Calculated properties

AgBiTi2O6 (R3); HSE06 with spin-orbit coupling; HSE06 single-axis weight of the spin polarisation at the bottom of the conduction band: 50 %; conduction-band-edge spin splitting calculated with HSE06: 60 meV; HSE06+SOC band gap: 3.17 eV; single-axis spin fraction at the valence band edge in HSE06: 83 %; VBM spin splitting (HSE06): 43 meV; linear-in-k spin-splitting parameter of the valence band edge from HSE06: 0.17 eV Å
TlBiO2 (R3m); HSE06 with spin-orbit coupling; HSE06 single-axis weight of the spin polarisation at the bottom of the conduction band: 95 %; conduction-band-edge spin splitting calculated with HSE06: 32 meV; HSE06+SOC band gap: 0.28 eV; single-axis spin fraction at the valence band edge in HSE06: 96 %; VBM spin splitting (HSE06): 40 meV; linear-in-k spin-splitting parameter of the valence band edge from HSE06: 1.50 eV Å